DFT results

| Compound | Symmetry | Case | Functional | Remark | Result |
|---|---|---|---|---|---|
| Ca2Pt2GaSn3 | Cm, No. 8 | - | r2SCAN meta-GGA | - | lattice parameter a 10.82 Å; length of lattice vector b 4.384 Å; unit cell dimension c 7.379 Å |
| NbMo5CN5 | Pm, No. 6 | - | r2SCAN+SOC | doubtful: it includes the strain energy of another functional's geometry | ΔEf -0.55 eV/atom |
| PtZn3 | C2/m, No. 12 | neutral vacancy on the zinc sublattice (V_Zn) (site 2 of 3), 32-atom cell | r2SCAN meta-GGA | - | mean outward displacement of first-shell atoms from the defect site -0.049 Å; largest displacement of a host atom 0.135 Å |
| Al2SnTe | I-42d, No. 122 | - | r2SCAN meta-GGA | doubtful | harmonic mean of the directional hole effective masses 0.217 mₑ |
| Mg4VO5 | I4/m | - | PBEsol+SOC | not the ground state | largest on-site spin moment 2.541 Bohr magnetons; maximum absolute local orbital moment 0.031 Bohr magnetons |
| Ti4CuGa5(110) slab | P4/m, No. 83 | 13.1 Å film | r2SCAN+SOC | - | electronic density of states near the Fermi level (within about 0.2 eV) 0.673 states/eV per atom |
| ZrV2N4 | Cmcm, No. 63 | - | GFN1-xTB (tight binding) | doubtful: it relaxed to a cell whose proportions differ from the given one's by over 8% | average volume per atom 8.2 Å3/atom |
| Sr3Au4Cu2 | C2/m, No. 12 | - | GGA-PBEsol | - | wavenumber of the lowest-lying optical phonon at the Brillouin zone centre (negative if imaginary) 34.44 cm-1 |